Computed values

SiO₂(101) (α-cristobalite, 4.9 single silanols/nm²), band of the Si-O stretch of O bonded to Hf and Si (mixed with the Hf-O stretch of O bonded to Hf and Si; one mode per cell) at the reacting site before the step O-HfCl3* + glycol → O-HfCl2(OCH2CH2OH)* + HCl (earlier: HfCl4 binds at O-H and loses Cl as HCl), 1.6 nm² per periodic cell by r2SCAN+rVV10 (remark: such values missed their lab check in r2SCAN+rVV10) => ω_harm 1031 1/cm, harmonic vibrational frequency upon H-to-D isotopic substitution 1033 1/cm